Computed values

At the r2SCAN level, Tc4AlSi3 in I4/mmm shows a ρ_calc of 8.02 g/cm³, an atomisation energy per atom of 5.73 eV/atom and a total DOS at the Fermi energy of 0.726 per eV per atom.